| formula | symmetry | system | method | electron affinity (EA) [eV] |
|---|---|---|---|---|
| LaTaO4 | I41/a | (001) surface, 8.6 Å film | GGA-PBEsol | 2.59 |